Simulation summary

| Formula | Space group | Case | Method | net spin moment [μB/atom] |
|---|---|---|---|---|
| NiMoO4 | Cmcm | (110) surface, 14.1 Å film | HISS | 0.33 |
| FePt<sub>5</sub> | P4/mmm | - | r2SCAN | 0.83 |
| V₂TiMoO₈ | Cmm2 | (100) facet, 9.7-Å-thick slab | r²SCAN+rVV10 | 0.33 |
| CuC4N6 | P42/mnm | - | HSEsol | 0.09 |
| Fe<sub>4</sub>CoGa<sub>2</sub> | R-3m | (0001) slab, 5.8 Å film | HSE06 | 1.90 |
| CsCrSe<sub>2</sub> | R-3m | (11-20) slab, 7.7 Å film | PBEsol | 0.75 |
| RhCoPt<sub>2</sub> | R-3m | (11-20) slab, 6.7 Å film | HSE06 | 1.12 |
| FeCo2Ni | P4mm | (110) surface, 5.2 Å film | HSE06 | 1.96 |